DFT results

When an O atom (bonded to 1 Ga and 2 Zn; 3.32 Å from the defect) at an O vacancy holding one H (charge -1; as H on metal; the missing O was bonded to 1 Ga and 2 Zn; nearest metals Ga at 1.8 Å, Zn at 2.1 Å, Zn at 2.6 Å, In at 2.9 Å and Ga at 3.1 Å) in underdense amorphous InGaZnO4 of density 5.53 g/cm³ is calculated with r2SCAN (remark: such values missed their lab check; a learned potential made the glass; the structure isn't a minimum in HSE06; it may ionize in a larger cell; metals trap two of the electrons, and in HSE06 such forms are almost never as stable as charge +1; includes a lasting rearrangement of the glass; the sign means little, as η is near 1), the NQCC C_Q for ¹⁷O is -4.81 MHz and the quadrupolar asymmetry parameter η_Q is 0.93.